Computed values

Task: estimate the HSE06@PBE result for the (11-20) surface plane of wurtzite zinc monosulfide (P63mc) (film 7.7 angstroms in thickness).
Answer: electron affinity χ 3.3 eV
In the lab, ZnS (phase not stated) shows an electron affinity of 3.9 eV (300 K).

Q: What does DFT (PBEsol) give for the (100) surface of In5P4As (Imm2) (4.2 Å film)?
A: The electron affinity χ is 3.4 eV.

Q: What does PBE+D3(BJ) give for the (001) surface plane of NaCl-type strontium monosulfide (film 14.9 angstroms in thickness)?
A: The electron affinity χ is 1.7 eV.

Task: estimate the DFT (PBEsol) result for the (110) surface plane of zinc telluride (ZnTe) (film 4.4 angstroms in thickness).
Answer: electron affinity χ 3.2 eV
Experiment gives ZnTe (zincblende, F-43m) an electron affinity of 3.53 eV.

Task: estimate the HSE06@PBE result for an atomically thin sheet of Sb2SeS2 (remark: doubtful).
Answer: electron affinity χ 4.0 eV

Q: What does DFT (LDA) give for an atomically thin sheet of SnPtS4 (P2/m) (2 monolayers)?
A: The electron affinity χ is 5.1 eV.

Q: What does hybrid DFT (HSE06) give for a S substitutional on Te (next to 2 Hf and 1 Te) in a sheet of hafnium pentatelluride (HfTe5) (3.33% S-doped) (remark: doubtful: the k-points may have missed a band edge, or a crossing of bands)?
A: The electron affinity χ is 4.3 eV.

Task: estimate the DFT (PBE) result for the (11-20) surface plane of CdHgZnS3 (P3m1) (film 8.0 angstroms in thickness).
Answer: electron affinity χ 4.4 eV

Task: estimate the PBE+D3(BJ) result for an atomically thin sheet of K2Pb3C3O9F2 (P63/mmc) (1 ML).
Answer: electron affinity χ 1.9 eV

Q: What does SCAN give for the (11-20) surface plane of ordered MgTe0.25Se0.75 (R3m) (film 8.7 angstroms in thickness)?
A: The electron affinity χ is 3.3 eV.

Q: What does RPBE give for the (001) surface plane of ordered Hf0.5Zr0.5O2 (P21/m) (film 21.4 angstroms in thickness) (remark: doubtful: the cells may differ in a second way, such as a distortion that only some of them made, so their differences needn't come from the stated change)?
A: The electron affinity χ is 1.7 eV.

Task: estimate the WC result for the (11-20) surface of InAlPAs (P3m1) (8.2 Å film).
Answer: electron affinity χ 3.8 eV

Task: estimate the DFT (PBEsol) result for a sheet of Sb4Te5Se (remark: doubtful).
Answer: electron affinity χ 4.2 eV

Task: estimate the DFT (LDA) result for an atomically thin sheet of BiSbS3 (Cm) (2 monolayers) (remark: doubtful).
Answer: electron affinity χ 5.2 eV

Task: estimate the DFT (PBEsol) result for the (110) surface of zinc-blende InAs (F-43m) (4.3 Å film).
Answer: electron affinity χ 3.6 eV
In experiments on it, the electron affinity is 4.9 eV (single crystal, (110) face, photoelectric threshold minus gap).

Q: What does rSCAN give for the (010) surface of orthorhombic BaCl2 (Pnma) (7.0 Å film)?
A: The electron affinity χ is 1.6 eV.